Calculated properties

We ran r2SCAN+rVV10 on BiGaGe2Te5 [R3m] and found that its unit-cell parameter a is 4.171 angstrom and its lattice constant c is 52.33 angstrom.